Calculated properties

Compound	Space group	System	Method	Remark	Highest-frequency Γ mode without LO–TO splitting [1/cm]
La2H2ClI3	P3m1	-	r2SCAN+D3(BJ)	without LO-TO splitting	933
ordered PbS0.5Se0.5	I41/amd	under an applied pressure of 3 GPa	PBEsol	without LO-TO splitting	194
PdNb6W	I4/mmm	-	HSE06	without LO-TO splitting	248
Cd4Zn2Se2Te3S	P1	+2% biaxial strain in the (100) plane	PBEsol	without LO-TO splitting	269